DFT results

## CeTiO4 in I41/amd
r2SCAN+U results
formation energy: -3.5 eV atom⁻¹

## LiTiOF₃ in Pc
r2SCANh, of the electrons alone, at long wavelengths results
linear birefringence: 0.308
refractive index (RI): 1.727

## Nb₂MoO₈ in Cmm2
r2SCAN+rVV10 results
modulus of rigidity (G): 94 GPa
Young's modulus: 238 GPa

## CdZn₃(CN₂)₄ in C222
r2SCAN+rVV10 results
magnetic moment per atom: 0.0 Bohr magnetons per atom

## Na₂LiMnF₅ in Ima2, (100) face
r2SCAN+U results
ionization energy: 4.5 eV

## bismuth triborate (BiB₃O₆) in Pca2₁
HSE06 results
calculated smallest direct gap: 5.53 eV

## TlCuZrS₃ in Cmcm, temperature: 900, bands: hse06, carriers: electrons, doping: 19
phonons at Γ and the response to a field (r2SCAN) results
static dielectric constant used in AMSET: 41.6
polar phonon effective energy ħω_eff: 25 meV

## Ga2Te3 in I-42d, (105) surface
r2SCAN+rVV10 results
surface energy σ: 0.5 J/m²

## scandium niobate (ScNbO₄) in I4₁md
r2SCAN results
static dielectric constant: 106

## Ba2Sr2AsPH2 in P21/m
r2SCAN+rVV10 results
bulk modulus B: 36 GPa

## Y₄ZrRuRhN in C2
PBEsol results
calculated band gap: 0.0 eV

## AlSi2P in R3m, carriers: electrons
a model fitted to full electron-phonon transport (PBEsol, on bands fitted to HSE06's) results
remark: not converged
optimized power factor S²σ for electron doping (directional mean, model calibrated on full matrix elements): 65 μW/(cm K²)

## Bi₂CoPdO₅ in P2/m
r2SCAN+U results
formation energy: -1.1 eV atom⁻¹

## ScOBr in Pmmn
r2SCAN+rVV10 results
pressure derivative of the average refractive index (dn/dP): 32.75 10⁻³ per GPa
max. stress optical coefficient (SOC): 22.79 per TPa
largest longitudinal-mode acousto-optic figure of merit: 97.95 10⁻¹⁵ s³/kg
maximum Brillouin figure of merit n⁷p²/(ρv): 532 10⁻⁹ m² s/kg

## SrYTiN₃ in C2/c
HSE06 results
calculated band gap: 3.0 eV

## In₄AsP₃ in I-42m, (104) face
r2SCAN+rVV10 results
surface energy σ: 0.8 J/m²

## Zr6TiN6H2 in R3m
linear response in r2SCAN results
electron-phonon mass enhancement parameter λ: 0.27

## BaTiSi₂O₇ in P4bm, (111) face
r2SCAN results
remark: may be polar
surface energy σ: 1.2 J/m²

## AgAlSi₂As₄ in I-4
r2SCANh results
calculated smallest direct gap: 1.58 eV
calculated SOC-corrected band gap: 1.50 eV
calculated density: 4.60 g/cm³
decomposition energy (negative if stable): 47 meV/atom

## NbWTc2 in Fm-3m, spin-orbit: if heavy
derived from Eliashberg theory (on r2SCAN's linear response, with PBEsol's spin-orbit correction) results
depairing current density Jd of the defect-free crystal: 91 MA/cm²

## LuZrCo4 in F-43m
r2SCAN results
bulk modulus B: 143 GPa

## MgHfH₄ in P6₃mc
Ziman's formula (on r2SCAN's electron-phonon coupling, with PBEsol's spin-orbit correction) results
temperature coefficient of the phonon-limited resistivity at 300 K (r2SCAN, with any spin-orbit correction): 0.429 % per K

## Ga₄As₄H₄IBr₃ in Pm
r2SCAN+rVV10 with independent particles and HSE06's gap, where absorption reaches 1 per μm results
remark: 0.31 eV above the gap
photon energy at α = 1 × 10⁴ cm⁻¹: 1.86 eV

## sodium tantalate (NaTaO₃) in R3c
r2SCAN+rVV10 results
bulk modulus B: 148 GPa